First-principles data

I2Lu2Pb (R-3m), -2.25% biaxial strain in the (0001) plane by r2SCAN+D3(BJ) => energy difference ΔE with respect to the unstrained lattice 8.880 meV atom⁻¹, mean in-plane stress (negative in compression) -1.819 GPa
CGe (R-3m), +1.5% biaxial strain in the (10-10) plane by WC => energy difference ΔE with respect to the unstrained lattice 6.240 meV atom⁻¹, mean in-plane stress (negative in compression) 5.888 GPa
Ga2AlBP4 (Amm2), -4.5% uniaxial strain along [010], other dimensions held by DFT-r2SCAN => energy difference ΔE with respect to the unstrained lattice 25.73 meV atom⁻¹, σ_uniaxial (tensile > 0) -10.49 GPa
rhombohedral BaTiO3 (R3m), +2% biaxial strain in the (10-10) plane by rigid-ion Morse (force field) (remark: doubtful) => energy difference ΔE with respect to the unstrained lattice 9.555 meV atom⁻¹, mean in-plane stress (negative in compression) 5.791 GPa